Simulation summary

At the DFT-HSE06 level, the B_Si–H complex near the Si(001)/Si4O5N2 interface (7.7 Å into the Si from interface 1) (remark: one site in one model; not checked against measurements) shows a binding energy ΔE_b at E_F − E_V(Si) = 0 (reference: H interstitial 5.5 Å into the Si, positive for a bound state) of 0.80 eV, an energy gained on trapping H from an interstitial site 5.5 Å deep in the Si with E_F at Si midgap of 0.80 eV and a binding energy E_b vs. H_i located 5.5 Å into the Si (E_F at the Si CBM, positive = bound) of 0.22 eV.